Calculated properties

substitutional Cl at the Si site 2.1 Å below the Ru/Si-terminated CsCl-type RuSi(110) surface / r2SCAN+rVV10 on rescaled rev-vdW-DF2 geometries (remark: the same calculation in rev-vdW-DF2 missed its lab check on pure metals) / substitution energy (Cl taken from gaseous HCl minus ½ H2, Si returned to solid Si): 4.79 eV / segregation energy (from the like site 4.2 Å deep, negative if this site is favored): -0.55 eV
SiH3(NiPr2) adsorbate on the clean (0001) surface of ruthenium, molecular adsorption, coverage 0.99 nm⁻² / r2SCAN+rVV10 (remark: at best metastable, as a reacted form is lower in r2SCAN+rVV10) / net Bader charge on the adsorbate: 0.05 e / work function change on adsorption: -0.90 eV
amorphous Al2O3 with 7.2 OH per nm², reaction WCl5 → WCl4* + Cl*, 1.11 nm² cell / r2SCAN+rVV10 (remark: not checked against measurements; one patch of a glass that a learned potential made; other bonds change too; the product is barely a minimum; the slab has a lower form) / reaction energy (from the separated reactants to the adsorbed products): -1.82 eV
gas-phase reaction TiCl4 + cyclo[CH2SiH2CH2SiH2] → Ti(CH2SiH2CH2SiH2Cl)Cl3, second reactant: a molecular model of a carbosilane ring of two Si; surface modeled: a low-k organosilicate / r2SCAN-D4//ωB97X-D3(BJ) (remark: not checked against measurements; another of the model's groups binds in the highest saddle, which may lie too low) / activation enthalpy at 298 K (from separated reactants, singlet path): 125.6 kJ/mol
gaseous Mg(OH)(OiPr), name: hydroxo(isopropoxo)magnesium / binary-encounter-Bethe (BEB) theory on Hartree-Fock orbitals with an ωB97M-V threshold (remark: not checked against measurements) / total electron-impact ionization cross section at 10 eV: 0.138 Å² / total electron-impact ionization cross section at 12 eV: 0.611 Å² / total electron-impact ionization cross section at 15 eV: 1.89 Å² / total electron-impact ionization cross section at 20 eV: 4.89 Å² / total electron-impact ionization cross section at 30 eV: 9.37 Å² / total electron-impact ionization cross section at 50 eV: 13.2 Å²
hafnon (hafnium silicate), V_{Si} defect, spin magnetic moments of 1 and 0 μB in charge states -3 and -4, respectively, metastable in charge state -3 / HISS (remark: one charge is never the lowest (negative U); an unsure charge correction; such values missed their lab check) / relaxation energy (charge -3, from the geometry of charge -4): 1.35 eV / Huang Rhys factor (charge -3, from the geometry of charge -4): 39 / effective phonon energy (charge -3, along the -3/-4 configuration coordinate): 29 meV / relaxation energy (charge -4, from the geometry of charge -3): 1.59 eV / Huang Rhys factor (charge -4, from the geometry of charge -3): 43 / effective phonon energy (charge -4, along the -3/-4 configuration coordinate): 32 meV
free-standing (111) slab of polar orthorhombic (Pca21) Hf0.5Zr0.5O2 with 3 cation layers, polar axis c, Hf and Zr in alternate planes, in-plane lattice relaxed, with areas as cut, bare / LDA on r2SCAN+rVV10 geometries (remark: not checked against measurements) / energy of the crystal that it was cut from relative to the bulk monoclinic (P21/c) phase: 43.3 meV per cation / vacuum level at the polarization's positive face minus that at its negative face: -1.11 eV
low quartz (silica), Ge_{Si}–Al_{Si}, charge state -1 / DFT-r2SCAN / Bader charge of O (one atom 3.0 Å from the defect's centre): -1.48 e / Bader charge of O (one atom 3.2 Å from the defect's centre): -1.63 e / Bader charge of Si (mean over 2 atoms 3.5 Å from the defect's centre): 3.25 e / Bader charge of O (one atom 3.7 Å from the defect's centre): -1.63 e / Bader charge of Si (one atom 3.8 Å from the defect's centre): 3.25 e / Bader charge of Si (one atom 3.9 Å from the defect's centre): 3.25 e
underdense amorphous InGaZnO4 of density 5.53 g/cm³, Zn atom (bonded to 4 O; 3.47 Å from the defect) at an O vacancy holding two H (charge +2; as one H on metal and a hydroxyl; the missing O was bonded to 2 In, 1 Ga and 1 Zn; nearest metals Ga at 1.7 Å, Zn at 2.0 Å, In at 2.6 Å, In at 2.9 Å and Ga at 3.1 Å) / DFT-r2SCAN (remark: such values missed their lab check; a learned potential made the glass; the sign means little, as η is near 1) / quadrupole coupling C_Q of ⁶⁷Zn: 21.8 MHz / field-gradient asymmetry η: 0.95
mono-Cl-terminated Si(100)-(2×1) (one Cl bonded to each dimer atom), etch step (*Si)2(*SiCl)SiCl + HCl(g) → (*Si)(*SiCl)SiCl2 + *SiH (HCl breaking the Si-Si back bond), cell area 1.18 nm² / ωB97M-V//r2SCAN+rVV10 (remark: r2SCAN+rVV10 missed its lab check on barriers) / activation barrier (from the adsorbed state): 1.81 eV / transition-state energy (relative to the separated reactants): 1.66 eV / reverse barrier: 1.63 eV / overall barrier (largest rise from any state to a later one): 1.81 eV
gaseous MoI2, name: molybdenum diiodide / B2GP-PLYP-D3(BJ)//ωB97X-D3(BJ) (remark: not checked against measurements; probably a little low, as the bonds to iodine come out too short) / vertical electron affinity: 2.10 eV / anion vertical detachment energy: 2.85 eV
amorphous In-Ga-Zn oxide (In:Ga:Zn = 2:1:3) / TASK (remark: a learned potential made the glass; this method's gaps are too narrow, to judge by measurements; larger cells give narrower gaps) / calculated gap with tail states: 1.98 eV
complex formation equilibrium [Sc(H2O)7]³⁺ + C2O4²⁻ ⇄ [Sc(C2O4)(H2O)5]⁺ + 2 H2O in aqueous medium, ligand, in any protonation state: oxalate / r2SCAN-D4/SMD//B3LYP-D4 with no outer waters (remark: the same calculation in ωB97M-V/SMD missed its lab check; the method's mean absolute error on like measurements is 8.8 log units) / log10 of the binding constant at 25 °C: 22.2
amorphous In2O3, O atom (bonded to 3 In; 3.63 Å from the defect) at interstitial H (charge +1; as a hydroxyl; nearest metals In at 2.6 Å, In at 2.6 Å, In at 2.6 Å, In at 3.1 Å and In at 3.5 Å) / LAK on r2SCAN geometries (remark: such values missed their lab check; a learned potential made the glass) / quadrupole coupling C_Q of ¹⁷O: 5.11 MHz
Ti–I pair (neutral atoms, isolated), lowest electronic state identified / scalar-relativistic r2SCAN / energy of the next electron configuration found above the lowest (1 Å apart): 0.01 eV / energy of the next electron configuration found above the lowest (1.1 Å apart): 0.70 eV / energy of the next electron configuration found above the lowest (1.2 Å apart): 0.64 eV / energy of the next electron configuration found above the lowest (1.3 Å apart): 0.05 eV / energy of the next electron configuration found above the lowest (1.4 Å apart): 0.49 eV / energy of the next electron configuration found above the lowest (1.5 Å apart): 0.28 eV
an extra Ni atom in amorphous CaMgSi2O6, mean over cells' lowest sites / r2SCAN+rVV10 on r2SCAN geometries (remark: not checked against measurements; a learned potential made the glass) / transition level above valence band (+2/+1): 2.24 eV / transition level above valence band (+1/0): 3.17 eV / transition level above valence band (0/-1): 3.92 eV